Computed values

At the r2SCAN level, FeAsTe (space group P21/c, no. 14) (-3% uniaxial strain along [010]) shows a frequency of the lowest Γ-point optical mode (negative values denote imaginary frequencies) of 104.2 cm^-1.